First-principles data

r²SCAN+rVV10 on rescaled rev-vdW-DF2 geometries run on O in place of one Nb atom 1.2 Å below the Si-terminated NbSi2(10-12) surface, O relaxes off the site (remark: the same calculation in rev-vdW-DF2 missed its lab check on pure metals) finished: E_sub (O from H2O(g) − H2(g), Nb to Nb(s)) = 1.85 eV, ΔE_seg (this site minus the equivalent site at 4.1 Å depth) = -2.51 eV
RPBE on rescaled rev-vdW-DF2 geometries run on single nickel atom substituted into the platinum lattice 4.6 Å beneath the (111) face (remark: the same calculation in rev-vdW-DF2 missed its lab check on pure metals; magnetic, but relaxed without spin) finished: energy of substituting an atom from ferromagnetic solid nickel for platinum, with the removed atom going to solid platinum = -0.25 eV
BEEF-vdW on rescaled rev-vdW-DF2 geometries run on Pt in place of one Mo atom 2.3 Å below the Mo/Si-terminated tetragonal MoSi2(110) surface (remark: the same calculation in rev-vdW-DF2 missed its lab check on pure metals) finished: E_sub (Pt replacing Mo, solid Pt and Mo as references) = 1.56 eV, ΔE_seg (this site minus the equivalent site at 4.6 Å depth) = -0.43 eV
rev-vdW-DF2 run on N in place of one Ta atom 3.7 Å below the N-terminated ε-TaN(10-11) surface, optimized geometry has N off its nominal site (remark: this method missed its lab check on pure metals; metastable, as a structure with a displaced host atom lies over 1 eV lower) finished: substitutional incorporation energy (N source: gaseous NH3 minus 3/2 H2, Ta sink: crystalline Ta) = 6.82 eV
RPBE on rescaled rev-vdW-DF2 geometries run on Al-terminated Al3Ta(110) surface with one Al atom at 1.1 Å depth replaced by Zn (remark: the same calculation in rev-vdW-DF2 missed its lab check on pure metals) finished: E_sub (Zn replacing Al, solid Zn and Al as references) = 0.46 eV, ΔE_seg (this site minus the equivalent site at 4.0 Å depth) = 0.11 eV
RPBE on rescaled rev-vdW-DF2 geometries run on Br in place of one Si atom 4.2 Å below the Si-terminated MnP-type RhSi(011) surface, axes b < a < c (remark: the same calculation in rev-vdW-DF2 missed its lab check on pure metals; a whole plane shifted sideways, so it may depend on the slab's size) finished: substitution energy ΔE_sub (Br source: HBr gas minus 0.5 H2, Si sink: solid Si) = 3.80 eV
r²SCAN+rVV10 on rescaled rev-vdW-DF2 geometries run on single sulfur atom substituted into the palladium lattice 1.9 Å beneath the (100) face, optimized geometry has S off its nominal site (remark: the same calculation in rev-vdW-DF2 missed its lab check on pure metals) finished: E_sub (S from H2S(g) − H2(g), Pd to Pd(s)) = -0.55 eV, ΔE_seg (this site minus the equivalent site at 3.9 Å depth) = -0.51 eV
RPBE on rescaled rev-vdW-DF2 geometries run on single fluorine atom substituted into the rhodium lattice 1.8 Å beneath the (100) face (remark: the same calculation in rev-vdW-DF2 missed its lab check on pure metals; metastable, as the impurity lies over 1 eV lower away from the site) finished: substitution energy ΔE_sub (F source: HF gas minus 0.5 H2, Rh sink: solid Rh) = 3.97 eV, ΔE_seg (this site minus the equivalent site at 3.7 Å depth) = 0.12 eV
RPBE on rescaled rev-vdW-DF2 geometries run on single aluminum atom substituted into the tungsten lattice 4.4 Å beneath the (110) face (remark: the same calculation in rev-vdW-DF2 missed its lab check on pure metals) finished: E_sub (Al replacing W, solid Al and W as references) = 0.07 eV
RPBE on rescaled rev-vdW-DF2 geometries run on B in place of one Co atom 0.7 Å below the Si-terminated CoSi2(111) surface (remark: the same calculation in rev-vdW-DF2 missed its lab check on pure metals; the thin clean slab is slightly more stable with its upper planes slid) finished: B-for-Co substitutional energy with μ(B) = E(BH3, gas) − (3/2)E(H2, gas) and μ(Co) = E(FM bulk Co) per atom = 0.54 eV, ΔE_seg (this site minus the equivalent site at 3.8 Å depth) = -0.26 eV
r²SCAN+rVV10 on rescaled rev-vdW-DF2 geometries run on substitutional Zn at the Si site 2.5 Å below the Ni/Si-terminated NiSi(111) surface, lattice parameters b < a < c (remark: the same calculation in rev-vdW-DF2 missed its lab check on pure metals) finished: E_sub (Zn replacing Si, solid Zn and Si as references) = 0.79 eV, ΔE_seg (this site minus the equivalent site at 4.9 Å depth) = 0.14 eV
BEEF-vdW on rescaled rev-vdW-DF2 geometries run on single Cl-for-Mo substitution 1.5 Å under the terminating Si plane of Mo3Si(110), optimized geometry has Cl off its nominal site (remark: the same calculation in rev-vdW-DF2 missed its lab check on pure metals; metastable, as the impurity lies lower away from the site) finished: substitution energy ΔE_sub (Cl source: HCl gas minus 0.5 H2, Mo sink: solid Mo) = 2.34 eV, ΔE_seg (this site minus the equivalent site at 4.1 Å depth) = -2.24 eV
BEEF-vdW on rescaled rev-vdW-DF2 geometries run on single manganese atom substituted into the copper lattice 1.2 Å beneath the (110) face (remark: the same calculation in rev-vdW-DF2 missed its lab check on pure metals) finished: substitution energy E_sub (references: gas-phase Mn atom, bulk solid Cu) = -2.96 eV, ΔE_seg (this site minus the equivalent site at 3.7 Å depth) = -0.03 eV
rev-vdW-DF2 run on Si-terminated TaSi2(10-12) surface with one Si atom at 1.9 Å depth replaced by Ta (remark: this method missed its lab check on pure metals) finished: E_sub (Ta replacing Si, solid Ta and Si as references) = 1.72 eV, ΔE_seg (this site minus the equivalent site at 4.2 Å depth) = -0.09 eV
r²SCAN+rVV10 on rescaled rev-vdW-DF2 geometries run on substitutional Ru at the W site 1.2 Å below the Si-terminated (112) surface of tetragonal WSi2 (remark: the same calculation in rev-vdW-DF2 missed its lab check on pure metals) finished: E_sub (Ru replacing W, solid Ru and W as references) = -0.79 eV, ΔE_seg (this site minus the equivalent site at 5.1 Å depth) = -0.39 eV
rev-vdW-DF2 run on Cu substituting for one Al atom in the top layer of Al/Rh-terminated RhAl(110) (remark: this method missed its lab check on pure metals) finished: E_sub (Cu replacing Al, solid Cu and Al as references) = 1.92 eV, ΔE_seg (this site minus the equivalent site at 4.3 Å depth) = 0.08 eV
DFT-r2SCAN run on substitutional Nb on the Ta site in amorphous Ta4N5, site-averaged (remark: not checked against measurements; a learned potential made the glass) finished: substitution energy relative to bulk Nb and bulk Ta = -0.04 eV
rev-vdW-DF2 run on substitutional P at the Ir site 2.3 Å below the Al/Ir-terminated IrAl(110) surface, optimized geometry has P off its nominal site (remark: this method missed its lab check on pure metals) finished: substitutional incorporation energy (P source: gaseous PH3 minus 3/2 H2, Ir sink: crystalline Ir) = 1.90 eV, ΔE_seg (this site minus the equivalent site at 4.4 Å depth) = -0.98 eV
BEEF-vdW on rescaled rev-vdW-DF2 geometries run on substitutional manganese impurity on a host site 2.2 Å below the stepped (211) face of iridium (remark: the same calculation in rev-vdW-DF2 missed its lab check on pure metals; its moment differs between functionals, so its structure may too) finished: substitution energy E_sub (references: gas-phase Mn atom, bulk solid Ir) = -4.23 eV, ΔE_seg (this site minus the equivalent site at 4.6 Å depth) = -0.32 eV
RPBE on r²SCAN geometries run on K on W's site in amorphous WN, mean over sites (remark: not checked against measurements; a learned potential made the glass) finished: substitution energy relative to bulk K and bulk W = 2.45 eV
r²SCAN+rVV10 on rescaled rev-vdW-DF2 geometries run on Si/Ti-terminated (131) surface of C54-structured TiSi2 containing one Cl-on-Si point defect at a depth of 0.5 Å, a < b < c setting, Cl relaxes off-site (remark: the same calculation in rev-vdW-DF2 missed its lab check on pure metals; metastable, as the impurity lies lower away from the site) finished: substitution energy ΔE_sub (Cl source: HCl gas minus 0.5 H2, Si sink: solid Si) = 0.23 eV, ΔE_seg (this site minus the equivalent site at 4.6 Å depth) = -1.49 eV
DFT-r2SCAN run on substitutional Al on the Ta site in amorphous Ta40W35Si25, site-averaged (remark: not checked against measurements; a learned potential made the glass; only 2 sites gave a value) finished: substitution energy relative to bulk Al and bulk Ta = 0.49 eV
BEEF-vdW on rescaled rev-vdW-DF2 geometries run on N in place of one Si atom 2.1 Å below the Sc-terminated ScSi(010) surface, axes c < a < b (remark: the same calculation in rev-vdW-DF2 missed its lab check on pure metals; run without spin, though it may be magnetic) finished: substitutional incorporation energy (N source: gaseous NH3 minus 3/2 H2, Si sink: crystalline Si) = 1.40 eV, ΔE_seg (this site minus the equivalent site at 5.4 Å depth) = -0.38 eV
RPBE on rescaled rev-vdW-DF2 geometries run on substitutional B at the Si site 3.0 Å below the Co/Si-terminated CoSi(100) surface (remark: the same calculation in rev-vdW-DF2 missed its lab check on pure metals; the clean slab may be magnetic) finished: substitutional incorporation energy (B source: gaseous BH3 minus 3/2 H2, Si sink: crystalline Si) = 0.69 eV